First-principles data

rVV10 predicts that a two-dimensional (2D) nanosheet of tungsten chromium molybdenum oxide W2CrMoO12 (space group Cm) (2-layer) (remark: doubtful) has a calculated band-gap energy of 0.45 eV.

mBJ gives a neutral P vacancy in marcasite-type FeP2 (space group Pnnm) (24-atom cell) a net spin magnetisation per cell of 2.987 Bohr magnetons and a largest atomic spin magnetic moment of 1.551 Bohr magnetons.

PET-OMat-S (machine-learned potential) predicts that Li(Sn) in SnSb2Se2Te2 (space group R3m) (sublattice concentration 1/4) (remark: doubtful: it includes the strain energy of another functional's geometry) has a ΔE_sub of -0.87 eV.

PBE gives a two-dimensional (2D) nanosheet of HfPtS2Te2 (remark: doubtful) an electron affinity (EA) of 4.49 eV.

PBE gives Tl2As2TiS6(10-10) (space group P-3) (film 11.4 angstroms in thickness) an ionization potential of 4.93 eV.

r2SCAN gives FeB-type HfSi(001) (film 13.0 angstroms in thickness) an E_vac − EF of 4.09 eV.

r²SCAN+rVV10 gives PtNiCuAl3 intermetallic (space group R3m) a density of states within about 0.4 eV of the Fermi energy of 0.474 states/eV per atom.

PBE predicts that N(i)⁰ in ordered Hf0.5Zr0.5N (space group P4/mmm) (32-atom supercell) has a largest displacement of a host atom of 0.346 Å.

TPSS gives the (110) surface of rutile ZnF2 (space group P42/mnm) (13.6 Å film) (remark: doubtful: it includes the strain energy of another functional's geometry) a γ_surf of 0.36 J m-2.

PBEsol gives Zn(In) (site 1 of 3) in ordered In0.5Ga0.5Sb (space group P1) (sublattice concentration 1/6) a calculated gap between the highest occupied and lowest unoccupied levels of 0.000 eV.

PBE+D3(BJ) gives NbNBr (space group P3m1) an E_f of -0.56 eV/atom.

TPSS gives V(S)⁰ in SnOS (space group P2_13) (relative to the pure elements, supercell of 24 atoms) (remark: doubtful: it includes the strain energy of another functional's geometry) an E_form of 1.37 eV.

LDA predicts that SiSe2(110) (space group I-42d) (film 10.6 angstroms in thickness) has an ionization potential of 6.35 eV.

HSE06@PBE predicts that beta-Ge3N4(0001) (film 6.2 angstroms in thickness) has a calculated direct gap Eg,dir of 2.303 eV.

WC predicts that NaLiSeS (space group P3m1) has a calculated band-gap energy of 0.55 eV.

HSE06@PBE gives KSbSe2(001) (space group P2/c) (film 12.5 angstroms in thickness) an electron affinity (EA) of 3.63 eV.